Compound & Space group & Functional & Result & experiment \\
\hline
ZrCuSiAs-type LaZnAsO & P4/nmm & DFT-r2SCAN & electron density of states mass 0.33 m_e; effective density of conduction states at 300 K 4.8e+18 per cm³; distance to the next conduction band 0.69 eV; hole mass 0.44 m_e; hole density of states mass 1.6 m_e; effective density of valence states at 300 K 5.1e+19 per cm³ & - \\
rhombohedral La$_2$NiSi & R3m & DFT-r2SCAN & resistivity times mean free path along worst axis 252 ×10⁻¹⁶ Ω m²; spin polarisation of current 2 % & - \\
tetragonal AgMgInF$_6$ & P4$_2$nm & DFT-HSE06 & calculated band gap 3.61 eV & - \\
monoclinic PbTiO$_3$ & Cc & DFT-r2SCAN & formation energy -2.46 eV/atom & PbTiO3 (P4mm): formation enthalpy = -1195 kJ/mol (298 K) \\
orthorhombic MoRu$_6$Ga$_5$ & Immm & DFT-r2SCAN & unscreened plasma energy of free electrons 3.66 eV; least unscreened plasma energy over polarisations 2.74 eV; lowest plasmon 21.76 eV; sunlight absorbed by an opaque piece 45 %; daylight through a 10 nm film 18 %; width of hyperbolic range 0.00 eV & - \\
Zr3IrCu2 & Cmmm & DFT-r2SCAN & wavelength (dip in reflectance) 410 nm; reflectance (dip in reflectance) 37 % & - \\
YAgTeS & R-3m & r²SCAN+rVV10 & field gradient Vzz (Ag) -1.35 ×10²¹ V/m²; field gradient's asymmetry (Ag) 0.00; field gradient Vzz (Y) 2.35 ×10²¹ V/m²; field gradient's asymmetry (Y) 0.00; field gradient Vzz (Te) 9.78 ×10²¹ V/m²; field gradient's asymmetry (Te) 0.00 & - \\
monoclinic RbEuW$_2$O$_8$ & C2/c & DFT-r2SCAN & energy above hull 0.0 meV/atom; cohesive energy 6.08 eV/atom; density 7.38 g/cm³; formation energy with spin-orbit coupling -2.614 eV/atom & - \\